According to r2SCAN+rVV10, an unsupported 8-cation-layer (101) slab cleaved from ferroelectric o-HfO$_{2}$ (Pca21) (c-axis polarization, 1 HCl added to each side of the slab, in-plane cell area 36 Å²) (remark: not checked against measurements; it may have no barrier to the lower form; only metastable) has a ⟨q$_{Bader}$⟩ of cations in cation layer 1 (numbered from the surface that P points to) of 2.61 e, a ⟨q$_{Bader}$⟩ of cations in cation layer 2 (numbered from the surface that P points to) of 2.65 e, a ⟨q$_{Bader}$⟩ of cations in cation layer 3 (numbered from the surface that P points to) of 2.66 e, a ⟨q$_{Bader}$⟩ of cations in cation layer 4 (numbered from the surface that P points to) of 2.66 e, a ⟨q$_{Bader}$⟩ of cations in cation layer 5 (numbered from the surface that P points to) of 2.67 e and a ⟨q$_{Bader}$⟩ of cations in cation layer 6 (numbered from the surface that P points to) of 2.67 e.